DFT results

Mg (P6$_3$/mmc, #194), shear displacement of 1/3[1$\bar{1}$00] across the (0001) slip plane by LDA on r²SCAN geometries (remark: not checked against measurements) -> unstable stacking fault energy (relaxed only along the normal) 98.0 mJ/m², fault energy after the whole slip (relaxed only along the normal) 37.8 mJ/m²
surface-bound SiF$_3$I on silicon-terminated Mo$_3$Si(110) by rev-vdW-DF2 -> shortest bond from adsorbate I to surface Mo 3.01 Å, F-Si bond length within the adsorbate 1.58 Å, Si-I bond length within the adsorbate 2.46 Å
a-HfO$_2$ slab with 6.7 surface OH per nm², MoO2Cl2 adsorbed, 1.19 nm² cell, gas at 10 Pa by transition-state theory on optB88-vdW//r²SCAN+rVV10 (remark: not checked against measurements; one patch of a glass that a learned potential made) -> log10 of the equilibrium fractional coverage by the intact molecule, ignoring reactions (250 °C) 0.0
amorphous In-Ga-Zn oxide (In:Ga:Zn = 2:1:2), Zn atom (bonded to 4 O; 3.07 Å from the defect) at an O vacancy holding one H (charge -1; as H on metal; the missing O was bonded to 2 In, 1 Ga and 1 Zn; nearest metals Zn at 1.9 Å, In at 2.0 Å, In at 2.5 Å, Ga at 2.6 Å and Zn at 3.2 Å) by HSE06 on r²SCAN geometries (remark: such values missed their lab check; a learned potential made the glass; metals trap two of the electrons, and in HSE06 such forms are almost never as stable as charge +1; the sign means little, as η is near 1) -> quadrupole coupling C_Q of ⁶⁷Zn 18.3 MHz
cubic diamond (C), migration of the Mg interstitial, path: the lowest for long-range travel, charge +2 by r2SCAN meta-GGA -> migration barrier 2.03 eV
perovskite cell of 8 BaTiO$_3$ units with 1 of its titanium atoms replaced by tin, stress-free by HSE06 on r²SCAN+rVV10 geometries (remark: not checked against measurements) -> energy relative to 0.875 perovskite BaTiO3 + 0.125 perovskite BaSnO3 -4.5 meV per formula unit
a-Al$_2$O$_3$ slab with 7.2 surface OH per nm², full inhibitor layer of pivalic acid (bound by tBuCOOH + OH* → C5H9O2* + H2O), 1.11 nm² cell, 3.6 molecules per nm² by ωB97M-V//r²SCAN+rVV10 (remark: r2SCAN+rVV10 missed its lab check on layers' densities and losses; one patch of a glass that a learned potential made; the slab has a lower form) -> mean reaction energy per molecule -0.67 eV, reaction energy of putting back the most weakly held molecule -0.36 eV
zincblende CdS (F$\bar{4}$3m, #216), C-for-Cd substitution by DD-RSH-CAM -> highest stable charge 2 e, lowest stable charge 0.00 e
the first transition state in the aqueous oxidation of the Si-Si bond of SiH3-SiH3 (a cluster model of silicon) by H2O2 with F⁻, 3 further explicit waters, etchant at 1 mol/L, its parts already together, multistep oxidation; at this point: Si-O forms and 2 H transfers by B3LYP-D4/C-PCM -> Si-Si distance (bond to the leaving group) 2.344 Å, magnitude of the imaginary frequency 173 cm-1, Si-O distance (forming bond) 2.204 Å, angle between the forming bond and the bond to the leaving group 88 degrees
Ir (Fm$\bar{3}$m, #225), oxygen interstitial at an intrinsic-type stacking fault with (111) fault plane by r2SCAN meta-GGA (remark: not checked against measurements) -> segregation energy (on the lowest site in the fault, negative if bound) -0.065 eV
solid Ga(C5H6ClO2)3 (C5H6ClO2 has SMILES CC(=O)C(Cl)=C(C)[O-]), molecular crystal, space group C2/c, 2 formula units per primitive cell, hypothetical packing copied from the Al analogue by r²SCAN-D4//rev-vdW-DF2 (remark: the same calculation in rev-vdW-DF2 missed its lab check on differences between like compounds) -> static sublimation energy (no vibrations) 138.6 kJ/mol, sublimation enthalpy at 298 K (estimated as the static energy minus 2RT) 133.6 kJ/mol, D4 dispersion part of the static sublimation energy 90.3 kJ/mol
B4 C1 (Cm, #8), Cl-for-C substitution, on the 2a site with 4 B neighbours at a mean 1.56 Å, in the growth that favours it most, with chemical potentials relative to the elements of -1.49 eV for Cl and -0.55 eV for C by r²SCAN with HSE06 band edges (remark: not converged with the cell's size; not checked against measurements) -> formation energy with Fermi level at valence band top (charge +2) 4.42 eV, formation energy with Fermi level at valence band top (charge +1) 5.70 eV, formation energy with Fermi level at valence band top (charge 0) 7.90 eV, formation energy with Fermi level at valence band top (charge -1) 11.12 eV, formation energy with Fermi level at valence band top (charge -2) 14.18 eV, formation energy with Fermi level in mid gap 7.60 eV